[r²SCAN+U+rVV10] monoclinic CsFeH3CP2O10 (space group P21/c, #14): mean Bader charge (Cs) = 0.93 e, mean Bader charge (Fe) = 2.04 e, mean Bader charge (H) = 0.67 e, mean Bader charge (C) = 1.75 e, mean Bader charge (P) = 3.88 e, mean Bader charge (O) = -1.45 e
[DFT (r2SCAN)] tetragonal Al5TiSc4 (space group P4/mmm, #123): mean Bader charge (Sc) = 1.28 e, mean Bader charge (Ti) = 0.74 e, mean Bader charge (Al) = -1.17 e
[r²SCAN+rVV10] Li3Y2ScTe6 (space group C2/m): mean Bader charge (Li) = 0.90 e, mean Bader charge (Y) = 1.86 e, mean Bader charge (Sc) = 1.72 e, mean Bader charge (Te) = -1.36 e
[r²SCAN+rVV10] monoclinic Rb11O5I (space group C2/m, #12): mean Bader charge (Rb) = 0.75 e, mean Bader charge (O) = -1.48 e, mean Bader charge (I) = -0.81 e
[DFT (r2SCAN)] tetragonal PtIrMg2 (space group P4/mmm, #123): mean Bader charge (Mg) = 1.62 e, mean Bader charge (Ir) = -1.72 e, mean Bader charge (Pt) = -1.53 e
[DFT (r2SCAN)] orthorhombic Ag2RhLa3 (space group Cmmm, #65): mean Bader charge (La) = 1.27 e, mean Bader charge (Rh) = -1.66 e, mean Bader charge (Ag) = -1.08 e
[DFT (r2SCAN)] hexagonal AlPdLu (space group P-62m, #189): mean Bader charge (Lu) = 1.61 e, mean Bader charge (Pd) = -2.45 e, mean Bader charge (Al) = 0.84 e
[r²SCAN+rVV10] Ta2PtS6 (space group C2/m): mean Bader charge (Pt) = 0.19 e, mean Bader charge (Ta) = 2.11 e, mean Bader charge (S) = -0.73 e
[r²SCAN+rVV10] B2 KCl (space group Pm-3m): mean Bader charge (K) = 0.85 e, mean Bader charge (Cl) = -0.85 e
[r²SCAN+rVV10] TlAgTeO3 (space group Iba2): mean Bader charge (Tl) = 0.73 e, mean Bader charge (Ag) = 0.64 e, mean Bader charge (Te) = 2.24 e, mean Bader charge (O) = -1.20 e
[DFT (r2SCAN)] Li3Cr2NpS6 (space group C2/m): mean Bader charge (Li) = 0.90 e, mean Bader charge (Cr) = 1.40 e, mean Bader charge (Np) = 1.88 e, mean Bader charge (S) = -1.23 e
[DFT (r2SCAN)] tetragonal Al7NiLa2Ge4 (space group P-421m, #113): mean Bader charge (La) = 1.41 e, mean Bader charge (Ni) = -3.75 e, mean Bader charge (Al) = 1.33 e, mean Bader charge (Ge) = -2.10 e
[DFT (r2SCAN)] orthorhombic Zn3MgSr2 (space group Fmmm, #69): mean Bader charge (Sr) = 1.32 e, mean Bader charge (Mg) = 0.71 e, mean Bader charge (Zn) = -1.11 e
[DFT (r2SCAN)] monoclinic CrPdO4 (space group C2/c, #15): mean Bader charge (Pd) = 1.14 e, mean Bader charge (Cr) = 2.18 e, mean Bader charge (O) = -0.83 e
[DFT (r2SCAN)] hexagonal InPdYb (space group P-62m, #189): mean Bader charge (Yb) = 1.38 e, mean Bader charge (Pd) = -1.27 e, mean Bader charge (In) = -0.11 e
[DFT (r2SCAN)] tetragonal Ti5Sb8 (space group I4122, #98): mean Bader charge (Ti) = 1.25 e, mean Bader charge (Sb) = -0.78 e